Calculated properties

InGaAs₂ (indium gallium arsenide), recoiling As atom, CuAu-ordered zinc blende structure, bonded to 2 Ga and 2 In, 144-atom cell at 0 K, kicked along [1 -0.15 -0.7], 42° from pointing at a bonded neighbour, on a line that passes 1.1 Å from the As atom 4.2 Å ahead by r2SCAN molecular dynamics => max. PKA displacement (E_PKA = 17.2 eV) 7.22 Å